Simulation summary

## Cu2RuCl6 in R-3
r2SCAN results
mean local plus induced spin moment per Ru atom: 1.99 μ_B

## CoF3 in P4/mbm
r2SCAN+U results
mean local plus induced spin moment per Co atom: 4 μ_B

## Ni2IrPd in P4/mmm
r2SCAN results
mean local plus induced spin moment per Ni atom: 1.2 μ_B

## La2AgIn in Fm-3m
r2SCAN results
mean local plus induced spin moment per La atom: 0.16 μ_B

## NiIrO4 in I41md
r2SCAN results
mean local plus induced spin moment per Ni atom: 1.08 μ_B

## RbEuBr3 in I4/mcm
r2SCAN+U results
mean local plus induced spin moment per Eu atom: 6.96 μ_B

## Sr2MgRhO6 in I4/m
r2SCAN results
mean local plus induced spin moment per Rh atom: 2.81 μ_B

## ZrTiCo4 in F-43m
r2SCAN results
mean local plus induced spin moment per Co atom: 1.02 μ_B